First-principles data

Task: estimate the HSE06 result for Rh4Zr4Zn3Mg [#107] (-2.4% uniaxial strain along [001], other dimensions held).
Answer: theoretical energy gap 0.00 eV

Q: What does B3LYP give for Hg3Cd3Se5Te [#156]?
A: The theoretical energy gap is 0.15 eV.